With harmonic transition-state theory on RPBE//rev-vdW-DF2, we obtain for splitting of adsorbed cyclo[CH(SiCl3)CHCHCHCH] into adsorbed Cp and adsorbed SiCl3 on the Co/Si-terminated (110) facet of CoSi2 a log10(k_f/s⁻¹) at 200 °C of -4.1, a log10(k_f/s⁻¹) at 300 °C of -0.8, a log10(k_f/s⁻¹) at 400 °C of 1.5, a 300 °C reverse rate constant per site at unit coverages, log10(k/s⁻¹) of -3.8 and a log10 of the reactive sticking coefficient at 300 °C of -21.0.
Calculations on the gas-phase reaction Mn(iPr-fmd)2 → Mn(iPr-fmd) + iPr-fmd (iPr-fmd: N,N'-diisopropylformamidinato) with ωB97M-V//PBE0-D3(BJ) (remark: not checked against measurements) yield a bond-breaking enthalpy at 298 K of 403.1 kJ/mol, a G(products) − G(reactants) at 298 K and 1 bar of 342 kJ/mol, a G(products) − G(reactants) at 500 K and 1 bar of 297 kJ/mol and a G(products) − G(reactants) at 700 K and 1 bar of 252 kJ/mol.
Calculations on an N atom (in C6H18HfN3; bonded to 2 C and Hf, and to Mo of the surface; one of 2 alike) of the adsorbed product of the step Hf(NMe2)4 → Hf(NMe2)3* + NMe2* on clean (110) surface of molybdenum (coverage 0.89 per nm²) with r²SCAN on r²SCAN+rVV10 geometries (remark: the product may have lower forms) yield a Bader charge on N in the ground state of -1.27 e, a final-state Bader charge of N, including the core-hole charge of -1.22 e, a core-hole-induced increase in the adsorbate's Bader electron count (overestimates CT) of 0.68 and a full span of initial-state N 1s XPS shifts within the set of like atoms (highest − lowest) of 0.08 eV.
With HSE06 on r²SCAN geometries, we obtain for an O atom (neighbours Ga at 1.92 Å (which has 5 O), In at 2.05 Å (5 O), In at 2.16 Å (6 O); 2.69 Å from the defect) at interstitial H (charge -1; as H on metal; nearest metals Zn at 1.5 Å, Ga at 2.1 Å, In at 2.6 Å, In at 3.2 Å and Ga at 3.5 Å) in amorphous In-Ga-Zn oxide (In:Ga:Zn = 2:1:1) (remark: such values missed their lab check; a learned potential made the glass; usually not the lowest form at this charge) a ¹⁷O NMR quadrupolar coupling parameter C_Q of 5.20 MHz and an asymmetry parameter η of the electric field gradient tensor of 0.22.
With r²SCAN+rVV10, we obtain for a Hf atom (in C9H17HfN2; bonded to 2 N and 5 C, and to O of the surface) of the adsorbed product of the step O-H* + HfCp(NMe2)3 → O-Hf(C5H5)(NMe2)2* + HNMe2 on α-cristobalite SiO2(101) with 4.9 single silanols per nm² (coverage 0.61 per nm²) (remark: the product may have lower forms) a minimum Hf–N bond length of 2.01 angstrom, a longest Hf-N bond distance of 2.10 angstrom, a minimum Hf–C bond length of 2.48 angstrom, a longest Hf-C bond distance of 2.53 angstrom, a r(Hf_ads–O_surf) of 1.98 angstrom and a perpendicular height above the outermost heavy atom of the adsorbate-free substrate of 1.7 angstrom.
Calculations on SiClF3(ads) → SiF3(ads) + Cl(ads) on Si-terminated Mo5Si3(110) with rev-vdW-DF2 yield a Si-Cl bond length in the transition state (breaking bond) of 2.19 angstrom, a ν‡ (magnitude of the imaginary frequency, fixed slab) of 80 cm^-1, a q_ads(TS), net Bader charge of -0.27 e and a zero-point energy correction to the forward activation energy of -0.02 eV.
With r2SCAN meta-GGA, we obtain for the hcp Ru(0001) / D513 Cu2Al3(11-20) junction (listed from the bottom up, matched at 11:2 surface cells, strained by up to 2%, each crystal's close-packed rows turned from the last one's by 1°) (remark: an idealized interface) a d_⊥ between lower Ru and upper Cu2Al3 of 2.14 angstrom, a d_min(Ru–Al) across the lower Ru/upper Cu2Al3 interface of 2.47 angstrom and a d_min(Ru–Cu) across the lower Ru/upper Cu2Al3 interface of 2.57 angstrom.
With r²SCAN-D4//ωB97X-D3(BJ), we obtain for gaseous Ni(CO)2(py) (name: dicarbonyl(pyridine)nickel) (remark: not checked against measurements) a VEA of 0.69 eV, an adiabatic electron affinity (EA_a) of 0.99 eV and a vertical detachment energy of the anion of 1.01 eV.
Calculations on cleavage along the (111) plane of cubic Pt (platinum) (Fm-3m, No. 225) (cut between atomic planes 2.27 Å apart) with r2SCAN meta-GGA (remark: a lower, probably false magnetic state was set aside) yield a rigid-body separation energy E_sep at a crack opening of 0.15 Å of 0.135 J/m2, a rigid-body separation energy E_sep at a crack opening of 0.3 Å of 0.452 J/m2, a rigid-body separation energy E_sep at a crack opening of 0.45 Å of 0.843 J/m2, a rigid-body separation energy E_sep at a crack opening of 0.6 Å of 1.239 J/m2, a rigid-body separation energy E_sep at a crack opening of 0.8 Å of 1.719 J/m2 and a rigid-body separation energy E_sep at a crack opening of 1.05 Å of 2.203 J/m2.
Calculations on the gas-phase reaction Ti(NEtMe)(OMe)3 → Ti(NHMe)(OMe)3 + C2H4 with CCSD(T)//PBE0-D3(BJ) (remark: not checked against measurements) yield a one-step enthalpic barrier at 298 K of 275.1 kJ/mol.
With r2SCAN meta-GGA, we obtain for a Zn atom (bonded to 4 O; 3.34 Å from the defect) at interstitial H (charge -1; as a hydroxyl; nearest metals Ga at 2.3 Å, Zn at 2.4 Å, Ga at 2.7 Å, Ga at 2.8 Å and Zn at 2.9 Å) in amorphous gallium zinc oxide with an atomic Ga:Zn ratio of 1:2 (remark: not checked against measurements; a learned potential made the glass; metals trap two of the electrons, and in HSE06 such forms are almost never as stable as charge +1; without the cell's charged background, about 0.2 eV higher per unit of positive charge; with the core hole its sign may differ) a Zn 1s binding energy shift in the initial-state approximation, relative to the Zn mean in the pristine film of 0.41 eV and a ΔE_B(Zn 1s, initial state) with respect to the same site in the defect-free cell of 0.14 eV.
With scalar-relativistic Hartree-Fock, we obtain for a two-atom system of uncharged B and Re in free space (lowest electronic state found, relative to the separate atoms) (remark: not checked against measurements; lacks spin-orbit coupling, which matters here) an E_int at R = 0.7 Å of 193.7 eV, an E_int at R = 0.8 Å of 115.2 eV, an E_int at R = 0.9 Å of 69.99 eV, an E_int at R = 1 Å of 42.23 eV, an E_int at R = 1.1 Å of 25.86 eV and an E_int at R = 1.2 Å of 15.59 eV.